First-principles data

the first intermediate in the aqueous oxidation of the Si-B bond of SiH2(OH)-BH3⁻ (a cluster model of boron-doped silicon) by H2SO5, 3 further explicit waters, etchant at 1 mol/L, its parts already together, multistep oxidation; at this point: with the bond whole
functional: B3LYP-D4/C-PCM
Si–B distance to the leaving group: 2.214 angstrom

second intermediate in the aqueous cleavage of the Si-B bond of SiH2(OH)-BH3⁻ (a cluster model of boron-doped silicon) by F⁻ with NH4⁺, 3 further explicit waters, etchant at 1 mol/L, its parts already together, direct path with no adduct; at this point: with the bond whole
functional: B3LYP-D4/C-PCM
Si–B distance to the leaving group: 2.391 angstrom